DFT results

a-InGaZnO4 (low density, 5.24 g/cc), O atom (neighbours Zn at 1.89 Å (which has 3 O), In at 2.11 Å (5 O), In at 2.17 Å (5 O); 2.7 Å from the defect) at an O vacancy (charge 0; the missing O was bonded to 2 Ga and 1 Zn; nearest metals Ga at 1.4 Å, Ga at 1.6 Å, Zn at 2.2 Å, Ga at 3.3 Å and In at 3.3 Å); HSE06 ΔSCF on r2SCAN geometries (remark: not checked against measurements; a learned potential made the glass); O 1s core-level binding energy shift relative to the O average in the defect-free film -0.22 eV
(101)-oriented α-cristobalite SiO2 with a single-silanol surface concentration of 4.9 × 10¹⁴ cm⁻², O atom (in C2H4O; bonded to C, and to Si of the surface) of reacted MeCHO (turned into C2H5O2 (with OH from the slab, on Si)), coverage 0.61 per nm²; PBEsol ΔSCF on r2SCAN+rVV10 geometries (remark: not checked against measurements; other products may be lower); core-level O 1s binding-energy shift (relative to O bonded to C in gaseous MeCHO) -0.66 eV